- CaSc2PaS6 (R3): r²SCAN other spins edge below the valence band top 1.88 eV, other spins edge above the conduction band bottom 0.13 eV
- Cu$_2$O$_{10}$P$_2$U (C2/m): r2SCAN+U formation energy -2.34 eV/atom
- NaO$_6$Se$_2$Tl$_3$ (P$\bar{3}$m1): r²SCAN hole mass (in the ab plane) 4.8 m_e, hole mass (along c) 0.87 m_e
- AmB$_6$Ba$_2$O$_{12}$ (R$\bar{3}$): r²SCAN formation energy -2.85 eV/atom
- AlCu$_3$Ga$_4$Sr$_2$ (P$\bar{4}$m2): r²SCAN theoretical band gap 0.00 eV
- CuNi$_{15}$Sb$_4$ (P4/mmm): r²SCAN states at Fermi level with spin-orbit coupling 0.53 per eV per atom
- AsBaCd$_2$Sb (P3m1): r2SCAN+rVV10 theoretical band gap 0.00 eV
- ordered TaGa$_{0.5}$Al$_{0.5}$ (Cmcm): r²SCAN formation energy -0.28 eV/atom